DFT results

When Zn3Yb2Ge3 (No. 12) is calculated with r2SCAN meta-GGA, the E_f is -0.54 eV atom⁻¹.

We ran r2SCAN meta-GGA on LiPN2 (No. 96) and found that its E_f is -0.95 eV atom⁻¹.

We ran r2SCAN meta-GGA on Cu2RhSc3 (No. 164) and found that its E_f is -0.53 eV atom⁻¹.

We ran r²SCAN+U on PuBaRbBr6 (No. 163) and found that its E_f is -2.16 eV atom⁻¹.